Simulation summary

Calculations on wurtzite GaN with Ca on 16.7% of the cation sites and Hf on 16.7% of the cation sites ((0001) film at -2% biaxial strain, one quasi-random Ga32Ca8Hf8N48 cell) with r²SCAN+rVV10 (remark: not checked against measurements) yield a cell parameter a of 3.281 Å and a unit-cell edge c of 5.390 Å.

Calculations on gadolinium-doped wurtzite AlN (4.17% of cation sites) (stress-free, Al46Gd2N48 SQS supercell, one configuration) with DFT-HSE06 (remark: not checked against measurements) yield a cell parameter a of 3.136 Å and a unit-cell edge c of 5.005 Å.

Calculations on CsCl-type ScZn with DFT-r2SCAN yield a unit-cell edge length a of 3.331 Å. As measured, ScZn (Pm-3m) has a = 3.35 Å (CsCl type, 298 K).

With DFT (LDA), we obtain for a rutile TiO2 supercell (8 formula units) containing 1 oxygen vacancy and 2 Ga substituting for Ti ((101) film strained to lattice-match SnO2, minimum-energy configuration among those sampled, P1 space group, ideal rutile coordinate system) (remark: not checked against measurements; for one orientation of the dopants) a lattice parameter along the a axis of 4.684 Å, a unit cell parameter b of 4.725 Å, a cell parameter along the c axis of 2.924 Å, a unit-cell volume per formula unit (V/Z) of 32.25 Å^3 and a maximum deviation of the cell angles from 90° of 4.0 °.